Computed values

[HSE] Ni3Co (R-3m) (remark: doubtful: the cells may be in different spin or electronic states, so their differences needn't come from the stated change): mean density of states in a window of roughly ±0.2 eV centred on EF = 0.440 states/eV per atom, DOS spin polarization near EF = -52.61 %, largest on-site spin moment = 2.128 Bohr magnetons; vs experiment: Ni3Co (Fm-3m): ordered moment 1.9 μB (for Co, neutron diffraction)
[r²SCAN] Bi2In2AuAg (F222): mean density of states in a window of roughly ±0.2 eV centred on EF = 0.378 states/eV per atom
[GGA-PBEsol] CuGaO2 (I-42d): mean density of states in a window of roughly ±0.2 eV centred on EF = 0.515 states/eV per atom
[WC] Al2Pt2LaSc (P-3m1), at 4 GPa: mean density of states in a window of roughly ±0.2 eV centred on EF = 0.695 states/eV per atom
[GGA-PBEsol] AgHfSi (P-6m2): mean density of states in a window of roughly ±0.2 eV centred on EF = 0.502 states/eV per atom, ⟨vF⟩ = 2.951 10⁵ m/s, Drude ħω_p (rms average over x, y and z) = 2.792 eV, ωp ∥ c = 3.210 eV, mean ρ0 × λ over crystal directions = 20.34 10⁻¹⁶ Ω m², ρ0λ within the basal plane = 27.43 10⁻¹⁶ Ω m²
[HSE] TbCuP2 (I-4m2): mean density of states in a window of roughly ±0.2 eV centred on EF = 0.191 states/eV per atom, DOS spin polarization near EF = 3.07 %, largest on-site spin moment = 6.041 Bohr magnetons
[r²SCAN+rVV10] GaRu3 (Fm-3m), on the lattice of Fe3Ga: mean density of states in a window of roughly ±0.2 eV centred on EF = 1.099 states/eV per atom, ⟨vF⟩ = 2.208 10⁵ m/s
[GGA-PBEsol] molybdenum diphosphide (C2/m), at 3 GPa: mean density of states in a window of roughly ±0.2 eV centred on EF = 0.212 states/eV per atom
[LDA] Nb (Im-3m), +2% biaxial strain in the (001) plane, other dimensions held: mean density of states in a window of roughly ±0.2 eV centred on EF = 1.575 states/eV per atom, ⟨vF⟩ = 5.425 10⁵ m/s, total energy per atom referenced to zero strain = 17.54 meV/atom, mean in-plane normal stress in the tension-positive convention = 7.704 GPa
[r²SCAN-L] Hf2PdSi2 (Immm), at 1.5 GPa: mean density of states in a window of roughly ±0.2 eV centred on EF = 0.529 states/eV per atom
[HISS] Zn2Cd4Ca (I4/mmm): mean density of states in a window of roughly ±0.2 eV centred on EF = 0.228 states/eV per atom
[HSE06+D3(BJ)] SnCuS3 (R-3), -2.25% uniaxial strain along [0001]: mean density of states in a window of roughly ±0.2 eV centred on EF = 0.520 states/eV per atom
[r²SCAN] 2H-silver, +2.25% shear strain between [11-20] and [0001]: mean density of states in a window of roughly ±0.2 eV centred on EF = 0.267 states/eV per atom, ⟨vF⟩ = 14.19 10⁵ m/s, total energy per atom referenced to zero strain = 0.444 meV/atom, stress in shear = 0.508 GPa
[GGA-PBEsol] Hf4CN2 (I-4m2): mean density of states in a window of roughly ±0.2 eV centred on EF = 0.565 states/eV per atom, Hill-averaged shear modulus GH = 113.2 GPa, Hill-averaged Young's modulus = 291.6 GPa, c11 = 370.6 GPa, c12 = 207.8 GPa, c13 = 116.0 GPa
[HSE] Ir2SrSi2 (I4/mmm): mean density of states in a window of roughly ±0.2 eV centred on EF = 0.206 states/eV per atom, Hill-averaged shear modulus GH = 99.62 GPa, Hill-averaged Young's modulus = 235.2 GPa, c11 = 305.9 GPa, c12 = 105.6 GPa, c13 = 58.03 GPa
[HSE] AuZr2As4 (P-4m2): mean density of states in a window of roughly ±0.2 eV centred on EF = 0.174 states/eV per atom
[r²SCAN] Ru2WNbTa2 (Cmmm), -1.5% uniaxial strain along [001]: mean density of states in a window of roughly ±0.2 eV centred on EF = 0.645 states/eV per atom, total energy per atom referenced to zero strain = 3.050 meV/atom, applied uniaxial stress (σ > 0 for tension) = -4.186 GPa
[HSE12s+SOC] LaCoAl5 (P4/mmm): mean density of states in a window of roughly ±0.2 eV centred on EF = 0.227 states/eV per atom
[r²SCAN] ordered Sn0.375Ge0.625 (P-4m2), +1.5% biaxial strain in the (110) plane, other dimensions held: mean density of states in a window of roughly ±0.2 eV centred on EF = 0.037 states/eV per atom, total energy per atom referenced to zero strain = 4.922 meV/atom, mean in-plane normal stress in the tension-positive convention = 1.867 GPa
[HSE] Mo3NbHf (R3m), on the lattice of TaNbMo3: mean density of states in a window of roughly ±0.2 eV centred on EF = 0.502 states/eV per atom
[BEEF-vdW] NiIrW2 (Pmm2), +1.5% uniaxial strain along [100]: mean density of states in a window of roughly ±0.2 eV centred on EF = 0.675 states/eV per atom, ⟨vF⟩ = 4.118 10⁵ m/s, total energy per atom referenced to zero strain = 4.061 meV/atom, applied uniaxial stress (σ > 0 for tension) = 6.224 GPa
[LDA] GaZn2YMg (I-4m2), on the lattice of MgYZn2Pb: mean density of states in a window of roughly ±0.2 eV centred on EF = 0.513 states/eV per atom
[AM05] GaCuAgIr (F-43m), on the lattice of IrPdCuGa: mean density of states in a window of roughly ±0.2 eV centred on EF = 0.358 states/eV per atom, ⟨vF⟩ = 7.513 10⁵ m/s
[GGA-PBEsol] CrMoV2 (Fm-3m), +1.5% uniaxial strain along [110], other dimensions held: mean density of states in a window of roughly ±0.2 eV centred on EF = 0.825 states/eV per atom, ⟨vF⟩ = 5.204 10⁵ m/s